First-principles data

Within HSE06, TlPuVCl<sub>6</sub> in #163 is found to have a calculated direct band gap of 2.75 eV.